Computed values

WTaGe2Si2 (Cm) was studied in SCAN (remark: doubtful: it includes the strain energy of another functional's geometry), where its enthalpy of formation equals -0.2 eV per atom.
potassium indium iodide (K2InI5) (C2) was studied in PBEsol (remark: doubtful), where its hole eff. mass (directional harmonic avg.) equals 1.655 m₀.
Within MACE-MPA-0 (machine-learned potential), CaZnPN (P4/nmm) is found to have an incompressibility of 78 GPa.
Within PBEsol, intermetallic Zr2PtPd (Cmmm) is found to have an electronic density of states near the Fermi level (within about 0.2 eV) of 1.056 states/eV per atom and a ⟨vF⟩ of 4.547 10⁵ m/s.
Within HSE06, YScAsTe (R3m) is found to have a volume per atom of 25 Å3/atom.
anti-ReO3 Cu3N (+3% strain along [111], no Poisson relaxation) was studied in OFR2, where its calculated energy band gap equals 0.2 eV. In experiments on unstrained Cu3N (Pm-3m), the band gap is 1.75 eV.
ordered AlP0.5As0.25Sb0.25 (Pmm2) (pressure: 1.5 GPa) was studied in HSE06, where its calculated energy band gap equals 1.1 eV.
Within LDA, intermetallic ZrIn2Ga (I4/mmm) (pressure: 1.5 GPa) is found to have a calculated energy band gap of 0.0 eV.
cubic GaN ([111] axis strained uniaxially by +1.5%) was studied in DD-PBE0, where its calculated energy band gap equals 2.9 eV. Experimentally, unstrained GaN (zincblende, F-43m) has a band gap of 3.3 eV (0 K, direct).
Within r2SCAN-L, HfSi2GeO8 (Cmm2) (pressure: 3 GPa) is found to have a volume per atom of 9 Å3/atom.
Within PBEsol, Sn2Ge9Pb (P3m1) is found to have an electronic density of states near the Fermi level (within about 0.4 eV) of 0.118 states/eV per atom.
Within DSH+SOC, lanthanum yttrium lutetium oxide (LaY2LuO6) (P3m1) (-1.5% isotropic strain within the (0001) plane) is found to have a calculated minimum direct band gap of 6.971 eV.